{"formula": "SiH(CH3)3* dissociation to Si(CH3)3* + H* at the (0001) surface of ruthenium", "xc": "harmonic transition-state theory on rev-vdW-DF2", "remark": "this method missed its lab check on barriers; it probably has a faster way to split; the saddle is mainly another motion than the bond's breaking", "log10 of the forward rate constant in s⁻¹ (200 °C)": 11.4, "log10 of the forward rate constant in s⁻¹ (300 °C)": 11.7, "log10 of the forward rate constant in s⁻¹ (400 °C)": 11.9, "log10 of the backward rate constant in s⁻¹ (300 °C, per site at unit coverages)": 0.8, "log10 of the reaction probability per collision from the gas (300 °C)": -0.4}
{"formula": "the reaction MoCl2* → MoCl* + Cl* on Mo(110) precovered with 5.3 C per nm²", "case": "1.12 nm² cell", "xc": "harmonic transition-state theory on RPBE//rev-vdW-DF2", "remark": "the surface itself rearranges; the layer has a lower arrangement that the search missed; the layer rearranges into a higher form than its reference, and a lower one may exist", "log10 of the forward rate constant in s⁻¹ (200 °C)": 12.1, "log10 of the forward rate constant in s⁻¹ (300 °C)": 12.2, "log10 of the forward rate constant in s⁻¹ (400 °C)": 12.2}
{"formula": "the reaction Al(N(CH3)2)2Cl* → Al(N(CH3)2)Cl* + N(CH3)2* on Al-terminated Al3Ta(110)", "xc": "harmonic transition-state theory on rev-vdW-DF2", "remark": "this method missed its lab check on barriers", "log10 of the forward rate constant in s⁻¹ (200 °C)": 3.1, "log10 of the forward rate constant in s⁻¹ (300 °C)": 4.9, "log10 of the forward rate constant in s⁻¹ (400 °C)": 6.2, "log10 of the backward rate constant in s⁻¹ (300 °C, per site at unit coverages)": 7.2, "log10 of the reaction probability per collision from the gas (300 °C)": 0.0}
{"formula": "reaction Rh(acac)3* → Rh(CH3C(O)CHC(CH2)O)(acac)2* + H* on Rh(111) precovered with 0.6 acac per nm²", "case": "1.57 nm² cell, acac: acetylacetonate", "xc": "harmonic transition-state theory on rev-vdW-DF2", "remark": "this method missed its lab check on clean surfaces' barriers; may be too fast, as any rise to the separated fragments isn't counted", "log10 of the forward rate constant in s⁻¹ (200 °C)": 10.1, "log10 of the forward rate constant in s⁻¹ (300 °C)": 10.6, "log10 of the forward rate constant in s⁻¹ (400 °C)": 11.0}
{"formula": "reaction Ir(CH2CHCHCH2)(Cp)* → Ir(Cp)* + CH2CHCHCH2* on Ir(211)", "xc": "harmonic transition-state theory on optB88-vdW//rev-vdW-DF2", "remark": "the same calculation in rev-vdW-DF2 missed its lab check on barriers", "log10 of the forward rate constant in s⁻¹ (200 °C)": 11.8, "log10 of the forward rate constant in s⁻¹ (300 °C)": 12.0, "log10 of the forward rate constant in s⁻¹ (400 °C)": 12.2, "log10 of the backward rate constant in s⁻¹ (300 °C, per site at unit coverages)": -4.9, "log10 of the reaction probability per collision from the gas (300 °C)": 0.0}
{"formula": "surface step RuH2(ads) → RuH(ads) + H(ads) on CsCl-structured RuSi(110) with mixed Ru/Si termination", "xc": "harmonic transition-state theory on r2SCAN+rVV10//rev-vdW-DF2", "remark": "the same calculation in rev-vdW-DF2 missed its lab check on barriers", "log10 of the forward rate constant in s⁻¹ (200 °C)": 7.6, "log10 of the forward rate constant in s⁻¹ (300 °C)": 8.6, "log10 of the forward rate constant in s⁻¹ (400 °C)": 9.3, "log10 of the backward rate constant in s⁻¹ (300 °C, per site at unit coverages)": 11.9}